{"formula": "Hf₂Mn₃Fe", "sg": "R3̄m, No. 166", "case": "neutral Mn_Fe, 24 atoms/cell", "xc": "HSE12", "spin polarization near EF [%]": 26.09, "total magnetization of the cell [μB]": 42.02, "maximum atom-resolved spin moment [μB]": 3.607}
{"formula": "Ru4FeGa5", "sg": "P4/mmm", "case": "(110) surface, 4.2 Å film", "xc": "hybrid DFT (HSE06)", "remark": "doubtful", "spin polarization near EF [%]": -19.66}
{"formula": "LaNiO3", "sg": "R-3c", "case": "Hf substituting for La, 1 in 8", "xc": "hybrid DFT (HSE06)", "spin polarization near EF [%]": 100, "total magnetization of the cell [μB]": 9, "maximum atom-resolved spin moment [μB]": 1.527}
{"formula": "PdNi₄Cu₃", "sg": "P2/c, No. 13", "case": "In_Pd, 1/4 substitution", "xc": "r2SCAN+rVV10", "remark": "doubtful: the average over energy may be far from the value at the Fermi level itself, and can even change the other way", "spin polarization near EF [%]": -59.16}
{"formula": "L21 HfCo₂Sn", "xc": "DFT (r2SCAN)", "remark": "doubtful", "spin polarization near EF [%]": 70.12}
{"formula": "CoNi₃Cu₂", "case": "film, in (0001) orientation,, ca. 12 Å thick, outermost nickel exchanged for ruthenium", "xc": "DFT (PBEsol)", "spin polarization near EF [%]": -48.32, "maximum atom-resolved spin moment [μB]": 1.741}
{"formula": "Ti₃CrRu₄", "sg": "P4/mmm, No. 123", "case": "(110) surface plane, t_film = 6.4 Å", "xc": "DFT (PBEsol)", "remark": "doubtful", "spin polarization near EF [%]": 26.05}
{"formula": "EuNiGe₃", "sg": "I4mm, No. 107", "case": "(100) surface plane, t_film = 4.3 Å", "xc": "hybrid DFT (HSE06)", "spin polarization near EF [%]": -8.87, "maximum atom-resolved spin moment [μB]": 7.007}
{"formula": "CoPt₈", "sg": "I4/mmm, No. 139", "case": "(100) surface plane, t_film = 4.1 Å", "xc": "DFT (r2SCAN)", "remark": "doubtful", "spin polarization near EF [%]": -45.94}
{"formula": "HfCuSn", "sg": "P4/nmm", "case": "Mn substituting for Hf, 1 in 8", "xc": "DFT (PBEsol)", "spin polarization near EF [%]": -0.80}
{"formula": "EuZn₂Ga₂", "sg": "P4/nmm, No. 129", "xc": "DFT (PBEsol)", "spin polarization near EF [%]": 75.89, "maximum atom-resolved spin moment [μB]": 6.724}
{"formula": "MnAu6Ag2", "sg": "C2/m", "case": "(100) surface, 8.6 Å film", "xc": "DFT (r2SCAN)", "remark": "doubtful", "spin polarization near EF [%]": 0.24}
{"formula": "Sb₂CrS₆", "sg": "P1̄, No. 2", "case": "P_S (next to 1 Cr and 2 Sb), 1/24 substitution", "xc": "rVV10", "remark": "doubtful: the average over energy may be far from the value at the Fermi level itself, and can even change the other way", "spin polarization near EF [%]": -5.12}
{"formula": "CuAgB2F10", "sg": "P4", "xc": "DFT (r2SCAN)", "spin polarization near EF [%]": -44.25}
{"formula": "AmSb", "sg": "R-3m", "case": "La substituting for Am, 1 in 14", "xc": "DFT (PBEsol)", "spin polarization near EF [%]": 6.48, "total magnetization of the cell [μB]": 6.243, "maximum atom-resolved spin moment [μB]": 6.226}
{"formula": "Ru₂RhCo₃Al₆", "sg": "P1, No. 1", "case": "Ga_Co (site 1 of 3), 1/9 substitution", "xc": "r2SCAN+rVV10", "remark": "doubtful", "spin polarization near EF [%]": 5.57, "total magnetization of the cell [μB]": 1.494, "maximum atom-resolved spin moment [μB]": 0.901}